Computed values

Task: estimate the TASK result for a 2D form of lead(II) oxide (PbO) (No. 186) (4 layers).
Answer: reciprocal of the direction-averaged inverse hole effective mass 2.089 m_0

Q: What does r2SCAN give for TaMnCoAl (No. 216)?
A: The atomic volume is 13 Å³/atom.

Q: What does PBEsol give for Pd4Si (No. 43)?
A: The near-Fermi-level density of states (DOS, window half-width ≈ 0.4 eV) is 0.483 states/eV per atom.

Task: estimate the PET-OMAD-S (machine-learned potential) result for the neutral Ta vacancy (14-fold site) in Ta8Cr (No. 139) (27-atom cell, Ta-rich).
Answer: defect formation enthalpy ΔHf 3.6 eV

Task: estimate the HSE06 result for the (11-20) surface plane of ordered Zr0.5Ti1.5CS (No. 156) (8.1 Å film).
Answer: calculated energy band gap 0.0 eV

Q: What does rVV10 give for CdSn2I6 (No. 12)?
A: The K0 is 18 GPa.

Q: What does BLYP give for the (10-10) surface plane of Y3Sb2Te (No. 164) (11.2 Å film) (remark: doubtful: it includes the strain energy of another functional's geometry)?
A: The surface energy γ is 1.1 J/m².

Task: estimate the PBEsol result for a (001) film of NiAu2 (about 13 Å thick, with Pd for the outermost Au).
Answer: WF 4.8 eV

Task: estimate the PBEsol result for the (110) surface plane of BaCa2Mg (No. 123) (5.5 Å film).
Answer: surface energy γ 0.5 J/m²

Q: What does PBEsol give for ordered Cs0.25Rb0.25Li0.5Br (No. 44)?
A: The atomic volume is 32 Å³/atom.

Q: What does r2SCAN give for a Cd substitutional on Mg in MgRhGa (No. 157) (1 in 9)?
A: The near-Fermi-level density of states (DOS, window half-width ≈ 0.4 eV) is 0.360 states/eV per atom.

Task: estimate the r2SCAN result for the (110) surface plane of Fe2CoPt3 (No. 10) (9.2 Å film).
Answer: surface energy γ 2.1 J/m²